First-principles data

At the r2SCAN+rVV10 level, the band of the Si-O stretch of O bonded to Ge and Si (mixed with the bend of OH bonded to Ge; Ge-O stretch of O bonded to Ge and Si; 2 modes per cell) at the reacting site before the step Ge-O-H* + HfCl4 → Ge-O-HfCl3* + HCl (earlier: GeCl4 binds at O-H and loses Cl as HCl, then H2O replaces the grafted group's Cl with OH, releasing HCl (three times)) on α-cristobalite SiO2(101) with 4.9 single silanols per nm² (1.6 nm² cell) (remark: not checked against measurements) shows an infrared intensity (per cell, field normal to the surface) of 360 km/mol.
According to DFT (PBEsol), the band of the antisymmetric Ge-H stretch of GeH2 bonded to Ge and Si (one mode per cell) at the reacting site after the step Ge2H6(g) → Ge2H5* + H* (at the two atoms of one dimer (bare Si and bare Si)) on otherwise H-terminated Si(001)-2×1 (cell area 2.4 nm²) (remark: not checked against measurements; the product may have lower forms) has an infrared intensity (per cell, field normal to the surface) of 4.9 km/mol.
According to r2SCAN+rVV10, the band of the bend of OH bonded to Ga and Hf (the higher in wavenumber of 2 such; one mode per cell) at the reacting site after the step O-H* + HfCl4 → O-HfCl3* + HCl on amorphous InGaZnO4 with 6.9 OH/nm² (cell area 1.2 nm²) (remark: not checked against measurements; one small patch, and a learned potential made the glass; the product may have lower forms) has an infrared intensity (per cell, field normal to the surface) of 74 km/mol.